Computed values

formula  space group  system  method  remark  defect formation energy E^f for a mid-gap Fermi level [eV]
cubic Hf1 O1 S1  P2₁3  H interstitial, at the allowed chemical potentials that minimize its formation energy  r²SCAN with HSE06 band edges  -  1.74
Mg2ZnSeS2  Cmc21  Li on Zn's site, in the growth that favours it most  r²SCAN with HSE06 band edges  further charges may be stable  0.13
rhombohedral Al₄C₃  -  Al self-interstitial, at the allowed chemical potentials that minimize its formation energy  r²SCAN with HSE06 band edges  further charges may be stable  3.15
tetragonal Mg1 Se2 Zn1  I4̄2d  substitutional Ni impurity at the Mg site, at the allowed chemical potentials that minimize its formation energy  r²SCAN+rVV10 with HSE06 band edges  -  0.59
orthorhombic Al1 Ca3 P3  Pnma  P on the Al site, at the allowed chemical potentials that minimize its formation energy  r²SCAN with HSE06 band edges  -  1.82
two-layer pseudowollastonite (CaSiO3)  C2/c  Li on Ca's site, site 8f at 0.09 0.24 0.5, in the growth that favours it most  r²SCAN with HSE06 band edges  further charges may be stable  0.59
BaSrO2  R-3m  Ba vacancy, in the growth that favours it most  r²SCAN with HSE06 band edges  -  0.19
monoclinic Ca2 S5 Sb2  P2₁/c  vacancy on the S sublattice, lattice site 4e (0.5, 0.01, 0.65), growth environment where the defect forms most readily  r²SCAN+rVV10 with HSE06 band edges  further charges may be stable  1.10
Zn2SeS  P3m1  Se vacancy, in the growth that favours it most  r²SCAN with HSE06 band edges  -  1.75
SrSiO3  P-1  La on Sr's site, site 2i at 0.24 0.25 1.0, in the growth that favours it most  r²SCAN with HSE06 band edges  further charges may be stable  -1.02
Ca(SCN)2  C2/c  interstitial N, in equilibrium with the phases into which the crystal would decompose  r²SCAN with HSE06 band edges  -  3.50
tetragonal Ag1 Cu1 Ga2 Se4  I4̄  vacancy on the Cu sublattice, at the allowed chemical potentials that minimize its formation energy  r²SCAN with HSE06 band edges  -  -0.22
rhombohedral Cd1 Se5 Zn4  R3m  substitutional In impurity at the Cd site, at the allowed chemical potentials that minimize its formation energy  r²SCAN with HSE06 band edges  -  -0.21
tetragonal Se4 Sn1 Zn2  I4̄  substitutional Sm impurity at the Zn site, Wyckoff site 2a, (x, y, z) = (0, 0, 0), atomic chemical potentials minimizing the defect formation energy  r²SCAN+rVV10 with HSE06 band edges  -  1.74
monoclinic Bi1 Sb1 Te3  P2/m  Sb self-interstitial, at the allowed chemical potentials that minimize its formation energy  r²SCAN+rVV10 with HSE06 band edges  further charges may be stable  1.58
monoclinic Cd2 Mg2 Se3 Te1  C2  substitutional Al impurity at the Mg site, at the allowed chemical potentials that minimize its formation energy  r²SCAN+rVV10 with HSE06 band edges  -  -0.37